DFT results

r2SCAN+rVV10 predicts that Yb-doped tetragonal (P42/nmc) ZrO2 with Yb on 18.8% of cation sites and compensating vacancies on 4.69% of O sites (stress-free, Zr26Yb6O61 SQS supercell, one configuration) (remark: nearer to cubic than to tetragonal) has a Bader charge of Yb (average) of 2.23 e, a Bader charge of Zr (average) of 2.69 e and a Bader charge of O (average) of -1.37 e.